We ran transition-state theory on optB88-vdW//r2SCAN+rVV10 on the reaction O-H* + MoCl5 → O-MoCl4* + HCl at a full inhibitor layer of acetylacetone (enol) (bound by Hacac + OH* → C5H7O2* + H2O; 3.6 per nm²) on a-Al2O3 slab with 7.2 surface OH per nm² (at a gas pressure of 10 Pa, in a 1.11 nm² simulation cell) (remark: not checked against measurements; a surface atom is drawn up, over an unknown barrier; an unconfirmed saddle; one patch of a glass that a learned potential made; the slab has a lower form; with estimated vibrations) and found that its log10 of the reverse rate constant in s⁻¹ (400 °C) is 2.3 and its log10 of the reaction probability per collision (400 °C) is -13.2. We ran transition-state theory on r2SCAN+rVV10 on RuO4 adsorbed on amorphous SiO2 after drying, with exposed, strained Si and a free OH coverage of 1.4 per nm² (simulation cell cross-section 1.45 nm²) (remark: not checked against measurements; one patch of a glass that a learned potential made; the slab has a lower form) and found that its Arrhenius activation energy of molecular desorption (250 °C) is 0.78 eV, its log10 of the prefactor of molecular desorption in s⁻¹ (250 °C) is 16.7, its log10 of the rate constant of molecular desorption in s⁻¹ (150 °C) is 7.4, its log10 of the rate constant of molecular desorption in s⁻¹ (250 °C) is 9.2, its log10 of the rate constant of molecular desorption in s⁻¹ (350 °C) is 10.4 and its log10 of the rate constant of molecular desorption in s⁻¹ (450 °C) is 11.2. When the reaction O-H* + Ru(tmm)(CO)3 → O-Ru(CO)3(tmm·H)* (Ru(tmm)(CO)3 = tricarbonyl(trimethylenemethane)ruthenium) at a full inhibitor layer of 3-hexyne (bound by hexyne + H* → C6H11*; 2.8 per nm²), less one molecule per cell, on Cu2O(100) with bridging OH at an areal density of 5.6/nm², standing in for copper's native oxide (at a gas pressure of 10 Pa, in a 1.43 nm² simulation cell) is calculated with transition-state theory on r2SCAN+rVV10 (remark: not checked against measurements; with estimated vibrations), the Arrhenius activation energy of the reaction from the adsorbed state (250 °C) is 1.44 eV, the log10 of the prefactor of the reaction from the adsorbed state in s⁻¹ (250 °C) is 12.9, the log10 of the rate constant of the reaction from the adsorbed state in s⁻¹ (250 °C) is -1.0, the log10 of the reverse rate constant in s⁻¹ (250 °C) is 5.9 and the log10 of the forward rate per site in s⁻¹, ignoring the reverse reaction (250 °C) is -7.5. When a single Au atom adsorbed at a close-packed step of Mo(110) is calculated with transition-state theory on PBEsol with r2SCAN+rVV10's prefactor (remark: the same calculation in r2SCAN+rVV10 missed its lab check on barriers), the rate per path of descending the step by a hop (25 °C) is 1.7e+06 s⁻¹, the rate per path of descending the step by a hop (100 °C) is 2.4e+07 s⁻¹, the rate per path of descending the step by a hop (250 °C) is 4.9e+08 s⁻¹ and the rate per path of descending the step by a hop (400 °C) is 2.6e+09 s⁻¹.